{"formula": "tetragonal Cu", "sg": "I4/mmm", "xc": "EAM (force field)", "energy per atom referenced to the P63/mmc structure [meV per atom]": 40.95}
{"formula": "monoclinic K6TaNbSe16", "sg": "C2", "xc": "MACE-MPA-0 (machine-learned potential)", "minimum optical phonon frequency ω_min at the Γ point (imaginary modes negative) [1/cm]": 14.27}